According to a mean-field microkinetic model on rev-vdW-DF2 (worse than guessing on published processes), two-step thermal ALD of Rh on Rh(211), with a [RhCl(CO)2]2 dose followed by a SiH4 dose (doses: 10 Pa for 2 s then 100 Pa for 10 s, with 5 s purges) (remark: this model missed its lab check; every site acts as a step edge in the model; the model has no sink for the precursor's carbon, so any that stays limits growth; some by-products' volatility is assumed; saturation is unsure, as dense layers rebuild the surface; by-products leave only because the model's crowding weakens their binding; self-limited growth, with solid Rh3Si4 favoured; the cycles swing, perhaps falsely, and their mean is taken) has a net growth per cycle (GPC) of Rh at 100 °C of 0.53 atoms/nm².